Calculated properties

Task: estimate the rVV10 result for VPbAs2Cl2 in P2/m (at 0.5 GPa).
Answer: density of states within about 0.2 eV of the Fermi level 0.580 states/eV per atom, spin polarisation near the Fermi level 42.65 % and largest spin moment on one atom 0.887 μB

Task: estimate the PBE result for CuAu-type NaBi (at 1.5 gigapascals).
Answer: density of states within about 0.2 eV of the Fermi level 0.343 states/eV per atom and mean Fermi velocity 11.10 10⁵ m/s

Q: What does rSCAN give for Pd₂AuAgZn₂ in P6̄m2?
A: The density of states within about 0.2 eV of the Fermi level is 0.266 states/eV per atom.

Task: estimate the rev-vdW-DF2 result for WAg in Pm-3m.
Answer: density of states within about 0.2 eV of the Fermi level 1.259 states/eV per atom and mean Fermi velocity 3.802 10⁵ m/s

Q: What does PBEsol give for Mo₃Fe₃AlGe in Pm (+2.4% (010) biaxial strain)?
A: The density of states within about 0.2 eV of the Fermi level is 0.756 states/eV per atom, the spin polarisation near the Fermi level is -6.07 % and the largest spin moment on one atom is 2.255 μB.

Q: What does revTPSS give for IrPt in R-3m?
A: The density of states within about 0.2 eV of the Fermi level is 1.286 states/eV per atom, the mean Fermi velocity is 4.956 10⁵ m/s and the energy relative to the Cmmm structure is -146.4 meV/atom.

Q: What does TPSS give for Pt2Mo-type VNi₂ in Immm?
A: The density of states within about 0.2 eV of the Fermi level is 0.892 states/eV per atom and the mean Fermi velocity is 3.367 10⁵ m/s.

Task: estimate the r2SCAN result for WMoN₂ in Pmm2 (+2% (010) biaxial strain).
Answer: density of states within about 0.2 eV of the Fermi level 0.546 states/eV per atom and mean Fermi velocity 5.317 10⁵ m/s